Calculated properties

Y$_{2}$MgTe$_{4}$ [R$\bar{3}$m, No. 166] by r2SCAN+rVV10 => shear modulus 19 GPa, Young's modulus 46 GPa
Bi$_{2}$AsSe$_{2}$ [C2/m, No. 12] by r2SCAN+rVV10 => bulk modulus 36 GPa
Y3WO7 [C2221] by HSE06 hybrid DFT => calculated least direct gap 1.38 eV, calculated band gap with spin-orbit coupling 1.34 eV
(110)-oriented ZrSi$_{26}$C$_{27}$ surface [F$\bar{4}$3m, No. 216] by r2SCAN meta-GGA => ionization potential 5.63 eV
SrBi$_{5}$O$_{9}$ [P1, No. 1] by HSE06 hybrid DFT => calculated least direct gap 1.60 eV
CeIrCu [Imma, No. 74] by r2SCAN meta-GGA => bulk modulus 140 GPa
L12 Pd3Sn [Pm-3m], (111) surface by r2SCAN meta-GGA => work function 4.68 eV
Mn$_{3}$WO$_{6}$ [R$\bar{3}$, No. 148], neutral W vacancy (V$_{\mathrm{W}}$), at the W-rich extreme by HSE06 hybrid DFT => formation energy 6.90 eV
ZnMnTi2O6 [R3] by r2SCAN+U => formation energy -2.72 eV/atom
Mg$_{3}$InN [Pm$\bar{3}$m, No. 221] by HSE06 hybrid DFT => calculated band gap 0.00 eV
Ca2Rh4PtB4 [Fmmm], (133) surface by r2SCAN meta-GGA => work function 3.98 eV
NiPtSi2 [P21/m], interstitial N by r2SCAN meta-GGA => binding energy of one added N atom -0.99 eV, volume that one added N atom takes up 7.7 Å³, change of the cell's net moment with one N atom added 0.00 μB
Nd$_{4}$Zr$_{3}$TiO$_{14}$ [R$\bar{3}$m, No. 166] by r2SCAN meta-GGA (remark: 4f moments left out) => magnetic moment 0.00 μB/atom
(1$\bar{3}$1)-oriented Ti$_{7}$Ta$_{8}$CoC$_{16}$ surface [P$\bar{1}$, No. 2], ISPIN = 1 by r2SCAN meta-GGA => work function 3.85 eV
barium thiocyanate (Ba(SCN)$_{2}$) [C2/c, No. 15] by G₀W₀@r2SCAN => calculated band gap by G0W0 6.58 eV
Zr$_{15}$TaO$_{32}$ [I222, No. 23] by r2SCAN meta-GGA => bulk modulus 183 GPa
(110)-oriented Pt$_{3}$SnBi$_{2}$ surface [Cmcm, No. 63], sites: 1 by RPA, on RPBE's structures => adsorption energy of O in the RPA 1.17 eV
hexagonal Fe$_{3}$Sn by r2SCAN meta-GGA => largest atomic moment 2.78 μB, magnetisation 1.65 T, size of the spin polarisation at Fermi level 31 %, lead of parallel spins over the best other order 49 meV per magnetic atom [experiment: ordered moment 2.27 μB (D0_19, for Fe, 77 K), saturation magnetisation 1.48 T (300 K)]
(10$\bar{1}$0)-oriented Ba$_{3}$Ir(CN)$_{3}$ surface [P6$_{3}$/m, No. 176] by r2SCAN meta-GGA => surface energy 0.48 J/m2
Ni2CrTe3 [P21/m] by r2SCAN+rVV10 => largest atomic moment 2.95 μB, magnetisation 0.00 T, size of the spin polarisation at Fermi level 0.00 %, lead of parallel spins over the best other order -12 meV per magnetic atom
gallium(II) telluride (GaTe) [R3m, No. 160], (0001) face by r2SCAN+rVV10 => surface energy 0.12 J/m2
Cs2Mg3SnP4 [Ibam] by HSE06 hybrid DFT => calculated band gap 2.19 eV
Y3AlN2 [P63/mmc], (0001) surface by r2SCAN+rVV10 => surface energy 1.71 J/m2
FeCo$_{5}$ [P$\bar{3}$m1, No. 164] by revTPSS => volume 10.8 Å³/atom
Ta2Te [P4/nmm] by r2SCAN+rVV10 => energy of the cheapest swap of two unlike atoms 3.69 eV
PbGeS$_{2}$ [Pmc2$_{1}$, No. 26] by optB86b-vdW => magnetic moment 0.00 μB/atom
(001)-oriented Cu$_{2}$CdSiS$_{4}$ surface [I$\bar{4}$2m, No. 121], slab: large by the study of adsorption in HSE06+D4 (starting from r2SCAN's structures) => adsorption energy of H by HSE06+D4 1.43 eV
lithium aluminum disulfide (LiAlS$_{2}$) [Pna2$_{1}$, No. 33], (010) face by r2SCAN+rVV10 => ionization potential 6.68 eV
HfNbTe$_{4}$ [P$\bar{3}$m1, No. 164] by r2SCAN+rVV10 (remark: the magnetic order is undecided) => magnetic moment 0.09 μB/atom
nickel orthotellurate (Ni$_{3}$TeO$_{6}$) [R3, No. 146], neutral Ni vacancy (V$_{\mathrm{Ni}}$) by r2SCAN+U => change of the net moment by a vacancy 0.00 μB
ScInO$_{3}$ [R$\bar{3}$, No. 148] by r2SCANh => calculated least direct gap 5.00 eV, calculated band gap with spin-orbit coupling 4.80 eV, density 5.69 g/cm³, energy above competing phases 36 meV/atom
ZnHfO3 [R-3c] by r2SCAN meta-GGA => volume 11.8 Å³/atom